DFT-r2SCAN predicts that Cd3BiClI2 (Pm) has a conduction-band effective mass of 0.10 m0.

DFT-HSE06 gives CsRbHfBr4I2 (Cm) a calculated bandgap energy of 3.71 eV.

DFT-PBEsol gives ordered Mg0.5Zn0.5Te (Pmc21) (+1.2% biaxial strain in the (100) plane) a static relative permittivity of 9.7.

DFT-PBEsol gives ordered ScAl0.25Ga0.75 (Cm) (at 20 GPa) a calculated bandgap energy of 0.00 eV.

MS1 predicts that NaIrTe2 (P63/mmc) (-0.75% biaxial strain in the (0001) plane) has a calculated Eg^dir of 0.874 eV.

DFT-r2SCAN gives Co2NbSi2 (I4/mmm) (on the lattice of Co2HfSi2) an average distance from each atom to its closest neighbor of 2.349 Å and an average distance from the Nb site to its 16 nearest neighbors of 2.940 Å.

DFT-HSE06 predicts that TaPd2 (Cmcm) (remark: doubtful; without LO-TO splitting) has a maximum zone-center phonon frequency (no LO-TO splitting) of 225 cm^-1.

r2SCAN+D3(BJ) predicts that Cs2CaBrClI2 (Immm) has an enthalpy of formation of -2.30 eV atom⁻¹.